Task: estimate the vdW-DF2 result for Br substituting for O in corundum-type V2O3 (space group R-3c) (1 in 24).
Answer: DOS within ~0.4 eV of EF 0.704 states/eV per atom, spin polarisation near the Fermi level 80.74 %, total spin moment ms of the cell 32.82 μ_B and highest spin moment of any atom 2.008 μ_B

Q: What does DFT (PBEsol) give for niobium-site hafnium in SrNbIr (space group P4/nmm, No. 129) (1-in-8 replacement)?
A: The substitution energy E_sub is -0.76 eV.

Task: estimate the DFT (PBEsol) result for magnesium-site copper (site 1 of 2) in Mg₂SnGeN₄ (space group Pc, No. 7) (25% Cu doping).
Answer: total spin moment ms of the cell 1 μ_B and highest spin moment of any atom 0.465 μ_B

Task: estimate the DFT-LDA result for a (010)-oriented slab of CuP₄ (thickness ≈ 7 Å, As substituted for the outermost P).
Answer: DOS within ~0.2 eV of EF 0.377 states/eV per atom